r²SCAN+rVV10 run on C8H10 [No. 14] finished: Pugh ratio (K/G) = 1.88, longitudinal sound velocity = 3.81 km/s, v_t = 2.13 km/s, average sound velocity = 2.37 km/s, Debye temperature (Θ_D) = 347 K, minimal lattice thermal conductivity (k_min) = 1.1 W/(m K)
r²SCAN run on Ba2Pd6GaB [No. 166] (remark: metallic, and in good metals electrons carry most of the heat) finished: Pugh ratio (K/G) = 3.56, longitudinal sound velocity = 3.90 km/s, v_t = 1.76 km/s, average sound velocity = 1.99 km/s, Debye temperature (Θ_D) = 220 K, minimal lattice thermal conductivity (k_min) = 0.57 W/(m K)
r²SCAN run on SrIrGa2 [No. 63] (remark: metallic, and in good metals electrons carry most of the heat) finished: Pugh ratio (K/G) = 2.12, longitudinal sound velocity = 3.66 km/s, v_t = 1.97 km/s, average sound velocity = 2.20 km/s, Debye temperature (Θ_D) = 236 K, minimal lattice thermal conductivity (k_min) = 0.55 W/(m K)
r²SCAN run on Nb6RhPd [No. 200] (remark: metallic, and in good metals electrons carry most of the heat) finished: Pugh ratio (K/G) = 2.43, longitudinal sound velocity = 5.84 km/s, v_t = 3.01 km/s, average sound velocity = 3.37 km/s, Debye temperature (Θ_D) = 389 K, minimal lattice thermal conductivity (k_min) = 0.99 W/(m K)
r²SCAN run on Er3Os4Ge13 [No. 223] (remark: metallic, and in good metals electrons carry most of the heat) finished: Pugh ratio (K/G) = 1.80, longitudinal sound velocity = 4.73 km/s, v_t = 2.67 km/s, average sound velocity = 2.97 km/s, Debye temperature (Θ_D) = 337 K, minimal lattice thermal conductivity (k_min) = 0.81 W/(m K)
r²SCAN run on Ba2Mg2Ga [C2/c] (remark: metallic, and in good metals electrons carry most of the heat) finished: Pugh ratio (K/G) = 1.77, longitudinal sound velocity = 3.26 km/s, v_t = 1.85 km/s, average sound velocity = 2.06 km/s, Debye temperature (Θ_D) = 189 K, minimal lattice thermal conductivity (k_min) = 0.37 W/(m K)
r²SCAN run on TaNiGa [No. 216] finished: Pugh ratio (K/G) = 1.80, longitudinal sound velocity = 5.36 km/s, v_t = 3.03 km/s, average sound velocity = 3.37 km/s, Debye temperature (Θ_D) = 403 K, minimal lattice thermal conductivity (k_min) = 1.0 W/(m K)
r²SCAN run on ThCu2P2 [No. 164] finished: Pugh ratio (K/G) = 2.72, longitudinal sound velocity = 4.75 km/s, v_t = 2.36 km/s, average sound velocity = 2.65 km/s, Debye temperature (Θ_D) = 300 K, minimal lattice thermal conductivity (k_min) = 0.76 W/(m K)
r²SCAN run on Y3CoAl3 [C2/m] (remark: metallic, and in good metals electrons carry most of the heat) finished: Pugh ratio (K/G) = 1.81, longitudinal sound velocity = 5.23 km/s, v_t = 2.95 km/s, average sound velocity = 3.28 km/s, Debye temperature (Θ_D) = 348 K, minimal lattice thermal conductivity (k_min) = 0.78 W/(m K)
r²SCAN run on Zn4GaAl4 [No. 139] (remark: metallic, and in good metals electrons carry most of the heat) finished: Pugh ratio (K/G) = 4.24, longitudinal sound velocity = 4.63 km/s, v_t = 1.96 km/s, average sound velocity = 2.22 km/s, Debye temperature (Θ_D) = 265 K, minimal lattice thermal conductivity (k_min) = 0.77 W/(m K)
r²SCAN run on Ca2PdF6 [Cmce] finished: Pugh ratio (K/G) = 2.27, longitudinal sound velocity = 5.75 km/s, v_t = 3.03 km/s, average sound velocity = 3.39 km/s, Debye temperature (Θ_D) = 424 K, minimal lattice thermal conductivity (k_min) = 1.2 W/(m K)
r²SCAN+rVV10 run on Sc3BiSb2 [No. 71] (remark: metallic, and in good metals electrons carry most of the heat) finished: Pugh ratio (K/G) = 1.75, longitudinal sound velocity = 4.42 km/s, v_t = 2.52 km/s, average sound velocity = 2.80 km/s, Debye temperature (Θ_D) = 283 K, minimal lattice thermal conductivity (k_min) = 0.60 W/(m K)
r²SCAN run on Hf4CuSi4 [C2/m] (remark: metallic, and in good metals electrons carry most of the heat) finished: Pugh ratio (K/G) = 1.53, longitudinal sound velocity = 5.48 km/s, v_t = 3.24 km/s, average sound velocity = 3.58 km/s, Debye temperature (Θ_D) = 421 K, minimal lattice thermal conductivity (k_min) = 1.0 W/(m K)
r²SCAN run on BaCaAg3 [Cmcm] (remark: metallic, and in good metals electrons carry most of the heat) finished: Pugh ratio (K/G) = 2.36, longitudinal sound velocity = 3.16 km/s, v_t = 1.64 km/s, average sound velocity = 1.84 km/s, Debye temperature (Θ_D) = 179 K, minimal lattice thermal conductivity (k_min) = 0.38 W/(m K)
r²SCAN run on Sc5Pd4Cu [P4/mmm] (remark: metallic, and in good metals electrons carry most of the heat) finished: Pugh ratio (K/G) = 2.92, longitudinal sound velocity = 5.02 km/s, v_t = 2.43 km/s, average sound velocity = 2.73 km/s, Debye temperature (Θ_D) = 312 K, minimal lattice thermal conductivity (k_min) = 0.81 W/(m K)
r²SCAN run on Y3SbP2 [P-3m1] (remark: metallic, and in good metals electrons carry most of the heat) finished: Pugh ratio (K/G) = 1.55, longitudinal sound velocity = 5.48 km/s, v_t = 3.22 km/s, average sound velocity = 3.57 km/s, Debye temperature (Θ_D) = 364 K, minimal lattice thermal conductivity (k_min) = 0.78 W/(m K)
r²SCAN run on YPdAl6 [No. 123] (remark: metallic, and in good metals electrons carry most of the heat) finished: Pugh ratio (K/G) = 1.87, longitudinal sound velocity = 6.39 km/s, v_t = 3.57 km/s, average sound velocity = 3.98 km/s, Debye temperature (Θ_D) = 446 K, minimal lattice thermal conductivity (k_min) = 1.1 W/(m K)
r²SCAN run on HfNiRh2 [No. 123] (remark: metallic, and in good metals electrons carry most of the heat) finished: Pugh ratio (K/G) = 2.08, longitudinal sound velocity = 5.24 km/s, v_t = 2.83 km/s, average sound velocity = 3.16 km/s, Debye temperature (Θ_D) = 387 K, minimal lattice thermal conductivity (k_min) = 1.0 W/(m K)
r²SCAN run on SrPtCuAs2 [No. 129] (remark: metallic, and in good metals electrons carry most of the heat) finished: Pugh ratio (K/G) = 2.41, longitudinal sound velocity = 4.18 km/s, v_t = 2.16 km/s, average sound velocity = 2.42 km/s, Debye temperature (Θ_D) = 267 K, minimal lattice thermal conductivity (k_min) = 0.65 W/(m K)
r²SCAN run on Li7Nb8O24 [No. 1] finished: Pugh ratio (K/G) = 1.69, longitudinal sound velocity = 6.53 km/s, v_t = 3.76 km/s, average sound velocity = 4.17 km/s, Debye temperature (Θ_D) = 560 K, minimal lattice thermal conductivity (k_min) = 1.6 W/(m K)
r²SCAN run on Li2CdPb [No. 216] (remark: metallic, and in good metals electrons carry most of the heat) finished: Pugh ratio (K/G) = 2.24, longitudinal sound velocity = 2.95 km/s, v_t = 1.56 km/s, average sound velocity = 1.74 km/s, Debye temperature (Θ_D) = 189 K, minimal lattice thermal conductivity (k_min) = 0.45 W/(m K)
r²SCAN run on Y5Ga4 [No. 12] (remark: metallic, and in good metals electrons carry most of the heat) finished: Pugh ratio (K/G) = 1.56, longitudinal sound velocity = 4.70 km/s, v_t = 2.76 km/s, average sound velocity = 3.06 km/s, Debye temperature (Θ_D) = 312 K, minimal lattice thermal conductivity (k_min) = 0.67 W/(m K)
r²SCAN+rVV10 run on GdBi3O4Cl4 [No. 25] finished: Pugh ratio (K/G) = 1.70, longitudinal sound velocity = 3.80 km/s, v_t = 2.18 km/s, average sound velocity = 2.42 km/s, Debye temperature (Θ_D) = 274 K, minimal lattice thermal conductivity (k_min) = 0.65 W/(m K)
r²SCAN run on Mn2CoB2 [No. 127] (remark: metallic, and in good metals electrons carry most of the heat) finished: Pugh ratio (K/G) = 1.38, longitudinal sound velocity = 7.89 km/s, v_t = 4.79 km/s, average sound velocity = 5.29 km/s, Debye temperature (Θ_D) = 755 K, minimal lattice thermal conductivity (k_min) = 2.2 W/(m K)
r²SCAN run on Mg4PtSn3 [No. 123] (remark: metallic, and in good metals electrons carry most of the heat) finished: Pugh ratio (K/G) = 4.71, longitudinal sound velocity = 3.43 km/s, v_t = 1.40 km/s, average sound velocity = 1.58 km/s, Debye temperature (Θ_D) = 170 K, minimal lattice thermal conductivity (k_min) = 0.45 W/(m K)
r²SCAN run on La2Rh3ZnSi4 [No. 115] (remark: metallic, and in good metals electrons carry most of the heat) finished: Pugh ratio (K/G) = 3.08, longitudinal sound velocity = 5.22 km/s, v_t = 2.49 km/s, average sound velocity = 2.80 km/s, Debye temperature (Θ_D) = 319 K, minimal lattice thermal conductivity (k_min) = 0.83 W/(m K)
r²SCAN run on NbAuGa2 [No. 123] (remark: metallic, and in good metals electrons carry most of the heat) finished: Pugh ratio (K/G) = 2.74, longitudinal sound velocity = 4.54 km/s, v_t = 2.25 km/s, average sound velocity = 2.53 km/s, Debye temperature (Θ_D) = 297 K, minimal lattice thermal conductivity (k_min) = 0.78 W/(m K)
r²SCAN run on La2PtSi [No. 38] (remark: metallic, and in good metals electrons carry most of the heat) finished: Pugh ratio (K/G) = 2.91, longitudinal sound velocity = 3.60 km/s, v_t = 1.75 km/s, average sound velocity = 1.96 km/s, Debye temperature (Θ_D) = 197 K, minimal lattice thermal conductivity (k_min) = 0.45 W/(m K)
r²SCAN run on CaRh2Sn2 [No. 139] (remark: metallic, and in good metals electrons carry most of the heat) finished: Pugh ratio (K/G) = 2.64, longitudinal sound velocity = 4.32 km/s, v_t = 2.17 km/s, average sound velocity = 2.43 km/s, Debye temperature (Θ_D) = 259 K, minimal lattice thermal conductivity (k_min) = 0.62 W/(m K)
r²SCAN run on Sr3AgAl3Ge2 [No. 189] (remark: metallic, and in good metals electrons carry most of the heat) finished: Pugh ratio (K/G) = 1.40, longitudinal sound velocity = 4.74 km/s, v_t = 2.86 km/s, average sound velocity = 3.17 km/s, Debye temperature (Θ_D) = 328 K, minimal lattice thermal conductivity (k_min) = 0.70 W/(m K)
r²SCAN run on LaYNi2B2N2 [No. 99] (remark: metallic, and in good metals electrons carry most of the heat) finished: Pugh ratio (K/G) = 2.01, longitudinal sound velocity = 6.56 km/s, v_t = 3.59 km/s, average sound velocity = 4.00 km/s, Debye temperature (Θ_D) = 517 K, minimal lattice thermal conductivity (k_min) = 1.4 W/(m K)
r²SCAN run on Rb2Ga2Sb2O7 [P-3m1] finished: Pugh ratio (K/G) = 2.22, longitudinal sound velocity = 4.15 km/s, v_t = 2.20 km/s, average sound velocity = 2.46 km/s, Debye temperature (Θ_D) = 274 K, minimal lattice thermal conductivity (k_min) = 0.67 W/(m K)